{"compound": "Zr2Sn (100)", "space_group": "I4/mmm, no. 139", "system": "9.3 Å film", "method": "r²SCAN", "surface energy σ [J m⁻²]": 1.89}
{"compound": "W5Mo (110)", "space_group": "P4/mmm, no. 123", "system": "4.5 Å film", "method": "HSE06", "remark": "doubtful: it includes the strain energy of another functional's geometry", "surface energy σ [J m⁻²]": 3.48}
{"compound": "Ag2CuAl2 (10-11)", "space_group": "R-3m, no. 166", "system": "9.9 Å film", "method": "LDA", "remark": "doubtful: it includes the strain energy of another functional's geometry", "surface energy σ [J m⁻²]": 1.14}
{"compound": "Au", "space_group": "C2/m", "system": "(100) surface, 8.9 Å film", "method": "PET-OMat-S (machine-learned potential)", "surface energy σ [J m⁻²]": 0.71, "experiment": "Au (Fm-3m): mean surface energy 1.37 J/m² (in ultra high vacuum or helium)"}
{"compound": "Ta4VMn5 (101)", "space_group": "P4/mmm, no. 123", "system": "5.9 Å film", "method": "HSE06", "remark": "doubtful: it includes the strain energy of another functional's geometry", "surface energy σ [J m⁻²]": 3.91}
{"compound": "Cs2BaSn2S4", "space_group": "C2/m", "system": "(010) surface, 8.3 Å film", "method": "HISS", "remark": "doubtful: it includes the strain energy of another functional's geometry", "surface energy σ [J m⁻²]": 0.14}
{"compound": "TaNbInC", "space_group": "P-6m2", "system": "(11-20) surface, 6.3 Å film", "method": "r²SCAN", "surface energy σ [J m⁻²]": 2.32}
{"compound": "RbKN4 (010)", "space_group": "C2/m, no. 12", "system": "8.9 Å film", "method": "HSE06", "remark": "doubtful: it includes the strain energy of another functional's geometry", "surface energy σ [J m⁻²]": 0.23}